Calculated properties

[r²SCAN] cubic platinum (Fm-3m, #225), Co replacing Pt at the coherent twin interface with (111) twin plane (remark: not checked against measurements; an electronic state is unsure): segregation energy at the site closest to the fault plane (negative = bound) = 0.141 eV, segregation energy at the lowest-energy site near the fault (negative = bound) = -0.023 eV
[rev-vdW-DF2] Co/Si-terminated CoSi(100) with one Co atom 0.1 Å below the surface replaced by Ir (remark: this method missed its lab check on pure metals): seg. energy (ref. like site at depth 4.3 Å, negative favors this site) = -0.59 eV
[r²SCAN (VASP)] hexagonal silicon carbide (P6_3mc, #186), interstitial sodium at a (0001) single Shockley-type stacking fault, (3,1) in Zhdanov notation,, 4H, Zhdanov sequence towards the Si face, q = +1 (remark: not checked against measurements; uncertain by about 0.005 eV from the potential step across the fault): fault segregation energy, minimum-energy site near the middle of the polar fault, negative for attraction, relative to the guest's lower-energy side = 0.006 eV